| Crystal | Space group | System | Functional | Remark | Result |
|---|---|---|---|---|---|
| gaseous MoCl4(NEtMe) | - | name: tetrachloro(ethylmethylamido)molybdenum | B2GP-PLYP-D3(BJ)//ωB97X-D3(BJ) | not checked against measurements | vertical ionization energy 7.90 eV; vertical electron affinity (VEA) 2.63 eV; adiabatic electron affinity 3.35 eV |
| Sr-W co-doped m-ZrO2 (P21/c), 3.12 cat% Sr and 3.12 cat% W | - | zero stress, one Zr30SrWO64 special quasirandom structure (SQS) | DFT (LDA) | - | εr^S (static, mean) 20.2; smallest principal static relative permittivity, strain-clamped 16.4; intermediate principal static dielectric constant at constant strain 21.2; largest principal low-frequency dielectric constant, clamped (fixed strain) 23.1 |
| diamond cubic Si | Fd-3m | interstitial Ag, charge +1, no free-carrier scattering | r2SCAN + T-matrix and Boltzmann transport | this method missed its lab check on dopants that give free carriers | kL (300 K, defect conc. 1e17 cm⁻³) 163 W/m·K; phononic thermal conductivity at 300 K with 1 × 10¹⁸ defects per cubic centimeter 155 W/m·K; lattice thermal conductivity at 300 K for a defect concentration of 1 × 10¹⁹ cm⁻³ 126 W/m·K; lattice heat conductivity for 1 × 10²⁰ defects per cubic centimetre at 300 K 64.0 W/m·K |
| Co→Al substitution (Co in place of Al) at the Σ3 (112)[1-10] symmetric tilt GB in CsCl-structure NiAl | - | substitutional at an Al site 1.3 Å from the GB plane, one solute per 0.80 nm² | DFT (r2SCAN) | not checked against measurements; may not be fully relaxed | E_seg relative to a substitutional site in bulk NiAl (negative if bound) -0.29 eV |
| InN (indium nitride) | - | Mg_In center, -1 charge state, excluding phonon scattering by free carriers, isotropic average | PBEsol (partly with r2SCAN force constants) + T-matrix and Boltzmann transport | the same calculation in r2SCAN missed its lab check on dopants that give free carriers; the defect's scattering is probably a little low; the host's gap nearly or wholly closes in this functional | kL (300 K, defect conc. 1e17 cm⁻³) 112 W/m·K; phononic thermal conductivity at 300 K with 1 × 10¹⁸ defects per cubic centimeter 110 W/m·K; lattice thermal conductivity at 300 K for a defect concentration of 1 × 10¹⁹ cm⁻³ 99.3 W/m·K; lattice heat conductivity for 1 × 10²⁰ defects per cubic centimetre at 300 K 64.9 W/m·K; kL (300 K, defect conc. 1e21 cm⁻³) 26.4 W/m·K |
| amorphous SiO2 with 4.1 OH per nm² | - | reaction Mo(CO)6 → Mo(CO)5* + CO at a full inhibitor layer of pivalic acid (bound by tBuCOOH + OH* → C5H9O2* + H2O; 2.8 per nm²), less one molecule per cell,, 1.45 nm² cell, gas at 10 Pa | transition-state theory on r2SCAN+rVV10 | not checked against measurements; one patch of a glass that a learned potential made; the slab has a lower form; with estimated vibrations | log10(ν / s⁻¹) of the reaction out of the adsorbed state at 250 °C 13.0; log10 of the rate constant from the adsorbed state in s⁻¹ at 250 °C -0.3 |
| 0.5 point of the 1/3[1-100] slip path on (0001) in random hcp Ru0.667W0.333 | - | before any segregation | DFT (r2SCAN) | not checked against measurements | generalised stacking fault energy 581 mJ/m² |
| model of the native oxide film on cobalt, wurtzite CoO(0001) with bridging OH at a surface density of 5.7 nm⁻² | - | full inhibitor layer of acetylacetone (enol) (bound by Hacac + OH* → C5H7O2* + H2O), lateral cell area 1.40 nm², 2.8 molecules per square nanometre | r2SCAN+rVV10 | - | mean surface-adsorbate O-Co bond length 2.08 angstrom; mean fragment charge (Bader) for the largest adsorbed piece of a molecule -0.80 e; Δμ per cell vs. the uninhibited surface (positive for positive end outward) 1.07 e Å |